Q: What does r²SCAN+rVV10 give for the reaction O-WCl5* + H2O → O-WCl4(OH)* + HCl (co-reactant's ligand exchange; following O-H* + WCl6 → O-WCl5* + HCl; the grafted W is bonded to one O of the surface) on OH-terminated α-cristobalite SiO2(101) with 4.9 OH nm⁻² as single silanols (1.63 nm² cell) (remark: not checked against measurements)?
A: The adsorption energy before reaction (negative if bound) is -0.78 eV, the reaction energy (from the separated reactants to the separated products) is -0.19 eV, the reaction energy (from the separated reactants to the separated products, at the best site found) is -0.26 eV, the reaction energy (from the separated reactants to the adsorbed products, before desorption) is -0.53 eV and the desorption energy of the gaseous product is 0.34 eV.